First-principles data

1. CoNi8 (01-12) surface [P-3m1, trigonal]: r²SCAN work function Φ 4.81 eV
2. Y2AsTe [R-3m, rhombohedral]: r²SCAN+rVV10 shear elastic modulus 47 GPa, modulus of elasticity 118 GPa
3. Ti6PdZn [Pm-3, cubic]: r²SCAN shear elastic modulus 51 GPa, modulus of elasticity 134 GPa
4. Sn(PO4)F [C2/c, monoclinic]: r²SCAN magnetization M 0.00 μ_B/atom
5. Ba3Mo2O9 [R-3c, rhombohedral], gap: HSE06, wavelength: 589, thickness: 500: r²SCAN with independent particles and HSE06's gap variation of the optical absorption onset with polarisation 0.07 eV, abs. coeff. (589 nm) 0.00 per μm, photovoltaic efficiency limit for an absorber thickness of 500 nm 0.0 %, high-frequency dielectric constant ε∞ in the independent-particle approximation 4.39, Abbe's number 27.6
6. LiNiCu2 [Cmmm], (021) surface, slab: large: the study of adsorption in HSE06+D4 (starting from r²SCAN's structures) energy of adsorption of COOH from the D4-corrected HSE06 hybrid functional -2.37 eV, energy of adsorption of HCOO from the D4-corrected HSE06 hybrid functional -2.64 eV, COOH adsorption energy minus HCOO adsorption energy using HSE06 with Grimme's D4 dispersion correction 0.277 eV
7. winstanleyite (titanium tellurite), no spin: HSE06 theoretical direct gap Eg^dir 4.19 eV, ρ_calc 5.39 g/cm3; vs observed: TiTe3O8 (winstanleyite, Ia-3): density 5.57 g/cm³ (measured specific gravity)
8. Ag4Zn7In4AsTe16 [I-4]: HSEsol theoretical band gap Eg 0.00 eV